Simulation summary

| Crystal | Space group | System | Method | Remark | Result |
|---|---|---|---|---|---|
| Ba2BiSbO6 | R-3 | - | MACE-MPA-0 (machine-learned potential) | without LO-TO splitting | top zone-centre optical mode 665 cm⁻¹ |
| hexagonal SnAu4Y | P6/mmm | - | PBEsol | - | volume per atom 20.1 Å³/atom |
| tetragonal HgTi8 | I4/mmm | - | HSE06 | - | density of electronic states g(E) within roughly 0.2 eV on either side of the Fermi level 0.612 states/eV per atom |
| orthorhombic Cu3SrBaO5 | Amm2 | biaxially strained by -2% in the (001) plane | r²SCAN+rVV10 | - | volume per atom 13.6 Å³/atom |
| TaTi3Sb2P2 | P3m1 | - | HSE06 | - | density of electronic states g(E) within roughly 0.2 eV on either side of the Fermi level 0.305 states/eV per atom |
| Mg2Bi2S4IBr | Cm | - | vdW-DF-cx | - | volume per atom 24.2 Å³/atom |
| cubic PdGe | P2_13 | - | LDA | doubtful: the average over energy may be far from the value at the Fermi level itself, and can even change the other way | density of electronic states g(E) within roughly 0.2 eV on either side of the Fermi level 0.293 states/eV per atom |
| Cd2HgS2Te | P3m1 | - | PBEsol | - | volume per atom 27.8 Å³/atom |